DFT results

In experiments on unstrained CuI (F-43m), the hole mass is 1.4 m_e (from emission band temperature shift, exciton-electron collision emission). zincblende CuI (-2.25% biaxial strain in the (111) plane, other dimensions held) was studied in GFN1-xTB (tight binding), where its hole mass (harmonic mean over directions) equals 0.707 m_e, its energy relative to the unstrained cell equals 12.17 meV/atom and its mean in-plane stress, positive in tension equals -3.063 GPa. When Sn3N4 (γ, spinel, Fd-3m) is measured, the bulk modulus is 149 GPa (equation of state). Within PET-OMat-S+D3(BJ) (machine-learned potential), Sn$_{3}$N$_{4}$ (#220) is found to have a bulk modulus of 71 GPa. Within PET-OMat-S (machine-learned potential), HfWTi$_{3}$C$_{5}$ (#160) is found to have a volume of 10.7 Å³/atom. Within LDA, NbMo (#65) is found to have a density of states within about 0.4 eV of the Fermi level of 0.661 states/eV per atom. Within PBE, LaO (#225) (on the lattice of CeO) is found to have a density of states within about 0.2 eV of the Fermi level of 0.442 states/eV per atom and a mean Fermi velocity of 7.664 10⁵ m/s. Within HSE06, AlBN2 (P-6m2) (at 3 GPa) is found to have a theoretical smallest direct gap of 3.365 eV. InAlPSb (#25) (-1% uniaxial strain along [001]) was studied in PBEsol, where its volume equals 26.9 Å³/atom. Experiment gives BiSeI (Pnma) an optical gap of 1.28 eV (optical absorption). BiSeI (#62) was studied in LDA, where its theoretical band gap equals 1.35 eV. SiC$_{2}$ (#164) (+0.5% biaxial strain in the (0001) plane) was studied in non-SCC DFTB (tight binding) (remark: without LO-TO splitting), where its highest zone-center phonon frequency equals 1160 cm-1. CrMnTe$_{2}$ (#44) was studied in PBE, where its volume equals 23.1 Å³/atom. Within PBE+D3(BJ), WMo3S8 (P-6m2) (-1% biaxial strain in the (0001) plane) is found to have a mean electron effective mass of 0.54 m_e. Within MACE-MPA-0 (machine-learned potential), Na$_{9}$Ga$_{4}$ (#63) (at 3 GPa) is found to have a volume of 23.1 Å³/atom.